| formula | space group | system | experiment | method | remark | result |
|---|---|---|---|---|---|---|
| a-Si3N4 with 4.3 NH2/nm² and 4.3 NH/nm² | - | reaction [C5HF6O2]* + MoCl5 → Cl* + [C5HF6O2]MoCl4 at a full inhibitor layer of hexafluoroacetylacetone (enol) (bound by Hhfac + NH2* → C5HO2F6* + NH3; 1.7 per nm²), cell footprint 1.16 nm² | - | r2SCAN+rVV10 | one patch of a glass that a learned potential made; the slab has a lower form | interatomic distance between the reacting molybdenum and oxygen atoms at the transition state 2.64 angstrom; interatomic distance between the reacting chlorine and silicon atoms at the transition state 5.24 angstrom; interatomic distance between the reacting molybdenum and chlorine atoms at the transition state 2.36 angstrom; interatomic distance between the reacting oxygen and silicon atoms at the transition state 2.90 angstrom |
| germanium-I | - | substitutional Mn (Mn_{Ge}), total magnetic moment 4 μB for q = -1 and 5 μB for q = -2 | Ge (Fd-3m): defect level above the valence band = 0.37 eV (for Mn, double acceptor, second ionization level), defect level below the conduction band = 0.37 eV (for Mn, double acceptor, second level (-/2-)) | r2SCAN | this method missed its lab check | trap level E_t − E_v (2-/-) 0.37 eV; trap depth E_c − E_t (2-/-) 0.08 eV |
| Ca-Cu compound Ca2Cu | Pnma | r2SCAN cell and atomic positions, with c > a > b | - | LAK + Boltzmann transport with a constant mean free path | not checked against measurements; without dispersion, so weakly bound layers or chains may lie too far apart | transverse orbital magnetoresistance Δρ/ρ at Bλ = 100 T nm (averaged over three axes) 4.8 %; transverse orbital magnetoresistance Δρ/ρ at Bλ = 1000 T nm (averaged over three axes) 97 %; longitudinal orbital MR (three-axis average, field × mean free path = 100 T nm) 2.2 %; longitudinal orbital MR (three-axis average, field × mean free path = 1000 T nm) 34 % |
| aqueous cleavage of the Si-O bond of Si(CH=CH2)(OH)2-OSiH3 (a cluster model of a low-k film or a silane's monolayer) by HF with H3O⁺ | - | 1 M pre-complexed etchant, +3 explicit H2O, associative route, alternative to the lowest route found | - | LC-ωPBE-D3(BJ)/SMD//B3LYP-D4 | this method missed its lab check | Gibbs free energy barrier at 25 °C (largest rise from the reactants or any preceding minimum) 70.5 kJ mol⁻¹ |